DFT results

Compound & Symmetry & System & Functional & Remark & Result \\
\hline
amorphous MoO₃ with an OH density of 4.1 nm⁻², as a model of native Mo oxide & - & reaction O-H* + Ru(tmm)(CO)3 → O-Ru(CO)3(tmm·H)* (Ru(tmm)(CO)3 = tricarbonyl(trimethylenemethane)ruthenium) at a full inhibitor layer of (dimethylamino)trimethylsilane (bound by SiMe3(NMe2) + H* → SiC3H9* + C2H7N; 2.7 per nm²), less one molecule per cell,, lateral cell area 1.46 nm², under 10 Pa of gas & transition-state theory on rev-vdW-DF2//r2SCAN+rVV10 & not checked against measurements; from a constrained structure, not a true saddle; one patch of a glass that a learned potential made; with estimated vibrations & log10 of the backward rate constant (s⁻¹) at 250 °C 6.3 \\
*NH₃ + *I → *NH₂ + *HI on MoSi₂(101̄1) (hexagonal, Si-terminated) & - & - & harmonic transition-state theory on RPBE//rev-vdW-DF2 & the surface itself rearranges & lg(kf/s⁻¹) at 200 °C, site-normalised, unit coverages -0.9; lg(kf/s⁻¹) at 300 °C, site-normalised, unit coverages 1.5; lg(kf/s⁻¹) at 400 °C, site-normalised, unit coverages 3.2 \\
dissociation of adsorbed CH₃CHCHC into adsorbed CH₂CHCHC and H on Ir(211) & - & - & r2SCAN+rVV10//rev-vdW-DF2 & the same calculation in rev-vdW-DF2 missed its lab check & activation barrier relative to the adsorbed reactant 0.47 eV \\
polar orthorhombic (Pca21) Hf0.5Zr0.5O2 with In on 6.25% of the cation sites and Ta on 6.25% of the cation sites & - & stress-free, one quasi-random Hf14Zr14In2Ta2O64 cell, uniform polarization reversal with oxygen crossing the cation planes, through Pbcm & DFT (LDA) & not checked against measurements & polarization reversal barrier 143.6 meV per formula unit; energy difference between the reversed and initial states at fixed dopant positions 0.6 meV per formula unit; spontaneous polarisation along c, taken as half the switched charge 67.1 μC/cm² \\
one tantalum atom on an unsupported 1T-phase ZrS₂ monolayer with one sulfur vacancy on the upper side & - & initial adsorption site, atom arriving from below & r2SCAN+rVV10 & this method missed its lab check & height relative to the layer mid-plane (negative below) -1.98 Å \\
the aqueous cleavage of the Si-N bond of SiF3-N(SiH3)2 (a cluster model of silicon nitride) by NH2OH (by its O) & - & 3 further explicit waters, etchant at 1 mol/L, associative path & ωB97M-V/C-PCM//B3LYP-D4 & this method missed its lab check; the change with temperature is unreliable; ωB97M-V's Si-N barriers are far below those from measured etch rates & base-10 logarithm of the per-bond Eyring rate in s⁻¹ at 80 °C and an etchant concentration of 1 mol L⁻¹ 4.2 \\
Si₀.₅Ge₀.₅(100)-(2×1):H with one H per dimer atom & - & Br atom (bonded to Si of the surface) of reacted Br2 (split into Br (on Ge) and Br (on Si)), coverage 0.82 × 10¹⁴ cm⁻² & r2SCAN ΔSCF on r2SCAN+rVV10 geometries & its lab check passed, but had no case like this; one random arrangement of the alloy; other products may be lower & Br 3d5/2 core-level binding energy (CLBE, from the surface's pre-adsorption vacuum level, aligned to one measured peak) 74.03 eV \\
gas-phase reaction CH3CH2CH2CH2CH3 → CH3CH2CH2CH2 + CH3 & - & - & a collision-limit estimate on r2SCAN-D4//PBE0-D3(BJ) with Lindemann falloff & not checked against measurements & log10(k_max / s⁻¹) at 300 °C in 100 Pa N₂, with k_max an upper bound on the rate constant -11.0 \\
ruthenium monosilicide & Pm3̄m & Si-site vacancy & RPBE + dilute-defect thermodynamics & not checked against measurements; may not be converged with the cell's size & effective energy of formation of the defect at low temperature, stoichiometric crystal 0.62 eV \\
4H-silicon carbide & P6₃mc & Ni dopant on a Si site, 4H polytype, charge +1, spin 1/2, on the hexagonal site of Si, about Cs symmetry, nucleus: C with 3 Si at 1.87 to 1.88 Å and 1 Ni at 1.94 Å, 1.94 Å from the atom with the most spin & hybrid DFT (HSE06) & - & isotropic ¹³C hyperfine coupling constant 72.0 MHz; anisotropic ¹³C HFC A_aniso (A∥ = A_iso + 2A_aniso) 25.8 MHz; spin density integrated over the atom's Voronoi cell 0.257 electrons; Ns↑ − Ns↓ in the atom's PAW sphere 0.014 electrons; atomic p spin population ρp (PAW sphere) 0.130 electrons \\
clean Si(100)-p(2×2) with buckled dimers & - & N atom (bonded to 2 C and Si, and to Si of the surface; one of 2 alike) of intact adsorbed SiH2(NMe2)2, coverage 0.85 × 10¹⁴ cm⁻² & HSE06 ΔSCF on r2SCAN+rVV10 geometries & its lab check passed, but had no case like this; partly dissociated, with a bond stretched by over 18% & N 1s core-level binding energy (CLBE, from the surface's pre-adsorption vacuum level, aligned to one measured peak) 404.39 eV \\
GaAs (F-43m) with Zn on 3.7% of the Ga sites (8.1×10²⁰ cm⁻³) & - & periodic array of neutral dopants, at the undoped r2SCAN lattice, no spin-orbit coupling & DFT (r2SCAN) & the same calculation in HSE06 missed its lab check & calculated host band gap change from the same number of free holes alone (jellium countercharge, no dopant atoms) 0.007 eV; blue shift of the absorption edge of the undoped host at the same hole concentration in jellium 0.477 eV; conductivity effective mass of the undoped host with an equal hole concentration in jellium 0.415 m0; unscreened plasma energy of the undoped host at the same hole concentration with a jellium background 1.64 eV \\
the gas-phase dissociative ionization e⁻ + ReO3 → ReO2⁺ + O + 2 e⁻ & - & - & PBE0-D3(BJ)//ωB97X-D3(BJ) & not checked against measurements; a ground state's spin is unsure & reaction threshold energy from thermochemistry at 0 K 15.68 eV \\
amorphous InGaZnO₄ quenched at 270 K/ps & - & O atom (bonded to 1 In and 2 Ga; 3.22 Å from the defect) at an O vacancy holding two H (charge 0; as two H on metals; the missing O was bonded to 3 Zn; nearest metals Zn at 1.6 Å, Zn at 2.1 Å, Zn at 2.3 Å, Zn at 3.1 Å and In at 3.7 Å) & DFT (r2SCAN) & such values missed their lab check; a learned potential made the glass & ¹⁷O quadrupole coupling constant (C_Q) 5.02 MHz; electric field gradient asymmetry parameter 0.56 \\
rhombohedral molybdenum disulfide & - & N at an interstitial site & r2SCAN+rVV10 & - & nearest-neighbour N–S distance, charge state 0 1.65 Å \\
a-InGaZnO (In:Ga:Zn = 3:1:2) & - & H atom (neighbours Zn at 1.63 Å (which has 3 O), In at 1.90 Å (5 O); nearest O at 2.58 and 2.66 Å) at an O vacancy holding two H (charge 0; as two H on metals; the missing O was bonded to 1 In, 1 Ga and 2 Zn; nearest metals Zn at 1.9 Å, Ga at 1.9 Å, Zn at 2.2 Å, In at 2.8 Å and Ga at 3.4 Å) & HSE06 on r2SCAN geometries & such values missed their lab check, which had only other elements; a learned potential made the glass & C_Q (e²qQ/h) of ²H 0.091 MHz; electric field gradient asymmetry parameter 0.04 \\
amorphous In-Ga oxide (In:Ga = 2:1) & - & In atom (with a share of the trapped electrons; neighbours O at 2.10, 2.14, 2.16 and 2.32 Å; nearest metal In at 2.79 Å; 2.38 Å from the defect) at interstitial H (charge -1; as a hydroxyl; nearest metals Ga at 2.4 Å, In at 2.4 Å, Ga at 2.4 Å, In at 2.7 Å and Ga at 2.7 Å) & LAK on r2SCAN geometries & such values missed their lab check, which had only other elements; a learned potential made the glass; the structure isn't a minimum in HSE06; metals trap two of the electrons, and in HSE06 such forms are almost never as stable as charge +1 & indium-115 quadrupolar coupling C_Q 370 MHz; electric field gradient asymmetry parameter 0.34 \\
amorphous Si₃N₄ with 4.3×10¹⁴ cm⁻² NH₂ and 4.3×10¹⁴ cm⁻² NH & - & reaction RuCpEt(CO)2 → RuC9H10O2* (in which the surface's Si-N bond parts; RuCpEt(CO)2 = dicarbonyl(cyclopentadienyl)(ethyl)ruthenium), lateral cell area 1.16 nm², under 10 Pa of gas & transition-state theory on rev-vdW-DF2//r2SCAN+rVV10 & this method missed its lab check on sticking probabilities; its edge-sharing tetrahedra may be unusually reactive; one patch of a glass that a learned potential made; the product can fall back, so it assumes a further step that takes 1 s; the slab has a lower form & base-10 logarithm of the per-site net rate in s⁻¹ at 150 °C, assuming no competing reactions -8.2; base-10 logarithm of the per-site net rate in s⁻¹ at 250 °C, assuming no competing reactions -9.3; base-10 logarithm of the per-site net rate in s⁻¹ at 350 °C, assuming no competing reactions -10.3; base-10 logarithm of the per-site net rate in s⁻¹ at 450 °C, assuming no competing reactions -11.0 \\
hafnon (hafnium silicate) & - & Mgᵢ migration, path: the lowest for long-range travel along one line, charge +2 & DFT (r2SCAN) & not checked against measurements & diffusion barrier at -1.5% volume change under isotropic (hydrostatic) strain 0.366 eV; diffusion barrier at +1.5% volume change under isotropic (hydrostatic) strain 0.306 eV; diffusion barrier at -2% equibiaxial strain in the (001) plane 0.453 eV; diffusion barrier at +2% equibiaxial strain in the (001) plane 0.229 eV; activation energy for migration in the most favorable orientation, uniaxially stressed along [100] to -1% strain 0.409 eV; activation energy for migration in the most favorable orientation, uniaxially stressed along [100] to +1% strain 0.353 eV \\
Si vacancy near the heterointerface of Si₀.₅Ge₀.₅ coherently grown on Si(001) & - & 0.7 Å from interface 1 on the Si₀.₅Ge₀.₅ side, at a site with 2 Ge and 2 Si nearest neighbours & hybrid DFT (HSE06) & one site in one model; shallow levels aren't counted & stable charge state q at EF = EV (Si₀.₅Ge₀.₅) 0.00 e; thermodynamically stable charge state at EF = E_CBM in Si₀.₅Ge₀.₅ -2 e \\
a-InGaZnO (In:Ga:Zn = 10:1:1) & - & In atom (with a share of the trapped electrons; neighbours O at 2.08, 2.17, 2.19 and 2.20 Å; nearest metal In at 2.92 Å; 2.45 Å from the defect) at an O vacancy holding one H (charge -1; as H on metal; the missing O was bonded to 4 In; nearest metals In at 2.2 Å, In at 2.4 Å, In at 2.5 Å, In at 2.6 Å and In at 2.6 Å) & LAK on r2SCAN geometries & such values missed their lab check, which had only other elements; a learned potential made the glass; it may ionize in a larger cell; metals trap two of the electrons, and in HSE06 such forms are almost never as stable as charge +1 & indium-115 quadrupolar coupling C_Q 205 MHz; electric field gradient asymmetry parameter 0.54 \\
pair of neutral Ca and Ge atoms in vacuum & - & b = 0 trajectory on the lowest electronic state found, as a function of relative translational energy & scalar-relativistic CCSD(T) & not checked against measurements & distance of closest approach r0 at E = 1000 eV 0.526 Å; distance of closest approach r0 at E = 3000 eV 0.3576 Å \\
N/Al(111) with 14.5 N atoms nm⁻² adsorbed on the originally clean surface & - & 0.83 nm^2 surface supercell & RPBE//r2SCAN+rVV10 & a rebuilt layer, which a real surface needn't reach; r2SCAN+rVV10 missed its lab check on level shifts & work function 3.60 eV; work function shift with respect to the unmodified surface -0.42 eV \\
polar orthorhombic (Pca21) Hf0.5Zr0.5O2 with La on 6.25% of the cation sites and compensating vacancies on 1.56% of the O sites & - & (111) film at -2% biaxial strain, one quasi-random Hf15Zr15La2O63 cell, single domain, axis 1 the long one and 3 along the polarization as counted from fluorite & DFT (PBEsol) & not checked against measurements & elastic modulus C44 79 GPa; elastic modulus C55 75 GPa; elastic modulus C66 107 GPa \\